crystal, symmetry, case, method, result
Na3CrF6, "P21/c, monoclinic", -, r2SCAN+U, G-modulus 28.3 GPa; Young's modulus 72.3 GPa; Poisson's ratio 0.28; mass per unit volume 3.21 g/cm3; bulk modulus under hydrostatic loading 54.0 GPa; universal anisotropy index A^U 0.29
Na2AgICl6, P1, -, r2SCAN+rVV10, enthalpy of formation -1.07 eV atom⁻¹
Pd2AuF8, "C2/m, monoclinic", -, DFT (r2SCAN), conduction-band density-of-states effective mass 6.0 m_0; effective conduction band density of states (300 K) 3.7e+20 per cm³; energy separation to the next conduction band of the same spin 0.02 eV; hole effective mass 2.4 m_0; density of states effective mass of holes 5.3 m_0; effective valence band density of states (300 K) 3e+20 per cm³
ZrTaCo4, "F-43m, cubic", -, DFT (r2SCAN), mean atomic volume 13.4 Å3/atom
MgRuGa2, "P21/c, monoclinic", -, DFT (r2SCAN), L* 73; CIELAB a* 3; b* 4; C* (CIELAB color) 5
NiIrO4, "I41md, tetragonal", 193Ir Mössbauer spectrum, DFT (r2SCAN), isomer shift (IS) at the Ir site relative to Ir metal 0.20 mm/s
Sc4RuSb, "P21/m, monoclinic", -, DFT (r2SCAN), per-atom electron population of the occupied Sc(3d) states 1.9; occupied Sc 3d band centre relative to EF -1.85 eV; per-atom electron population of the occupied Ru(4d) states 7.5; occupied Ru 4d band centre relative to EF -2.49 eV; per-atom electron population of the occupied Sb(5s) states 1.6; occupied Sb 5s band centre relative to EF -10.25 eV
Ni2RhGa3, "P4/mmm, tetragonal", -, DFT (r2SCAN), closest Ni–Ga contact distance 2.49 Å; closest Rh–Ga contact distance 2.60 Å
La3Zn2Al9, "Immm, orthorhombic", -, DFT (r2SCAN), mean atomic volume 20.7 Å3/atom
Co2Ni, P-3m1, -, DFT (r2SCAN), magnetic moment 1.43 μB per atom
Na2SrThSe4, "P2/m, monoclinic", -, r2SCAN+rVV10, enthalpy of formation -1.89 eV atom⁻¹
Ca2Rh3CuSb4, P-4m2, -, DFT (r2SCAN), ρλ along the worst axis 27.5 ×10⁻¹⁶ Ω m²
La2IrSn8, "P4/mmm, tetragonal", -, DFT (r2SCAN), L* 84; CIELAB a* 0.00; b* 1; C* (CIELAB color) 1
TbTmO2(OH)2, "Pm, monoclinic", -, r2SCAN shifted to the HSE06 gap, refractive index in the long-wavelength limit 1.83; high-frequency dielectric constant ε∞ 3.36; n(589 nm) 1.86; long-wavelength refractive-index anisotropy 0.048; birefringence (λ = 589 nm) 0.049; Vd 53
Ni2V8O15, "C2/c, monoclinic", -, r2SCAN+U, site-resolved magnetic moment (Ni) -1.63 μ_B
Ni5InSi, "P4/mmm, tetragonal", -, DFT (r2SCAN), Vzz(In) -1.76 ×10²¹ V/m²; EFG asymmetry parameter η at the In site 0.00; unsigned quadrupole coupling constant (QCC) of In 32.9 MHz; highest-frequency In NQR line 5.48 MHz; Vzz(Si) 0.88 ×10²¹ V/m²; EFG asymmetry parameter η at the Si site 0.00